According to HSE06+D3, Tl (P63/mmc) has a characteristic Debye temperature Θ of 95.6 K. Experimentally, Tl (P63/mmc) has a Debye temperature of 96 K (hexagonal).

At the PBE0 level, Eu (Im-3m) shows a characteristic Debye temperature Θ of 128 K. Measurements on Eu (bcc, Im-3m) find a Debye temperature of 121 K.